The initial uptake of Mo(C6H6)2 after the inhibitor bis(dimethylamino)dimethylsilane (100 Pa; a full layer wherever it stays) on pair of bare Mo(110) and, as its reference, amorphous SiO₂ with 4.1 OH/nm² (partial pressure of the precursor: 10 Pa) was studied in transition-state theory on optB88-vdW//r2SCAN+rVV10 (no better than guessing on published processes) (remark: r2SCAN+rVV10 missed its lab check on sticking probabilities; first steps on ideal surfaces, not a film's selectivity; one patch of a glass that a learned potential made; the slab has a lower form; this approach missed its lab check on selectivity; uptake on Mo(110) may be too high; uptake on SiO2 is rough), where its log10[uptake rate on Mo(110) / uptake rate on SiO₂] at 250 °C equals 3.7 and its log10[uptake rate on Mo(110) / uptake rate on SiO₂] at 350 °C equals 2.5.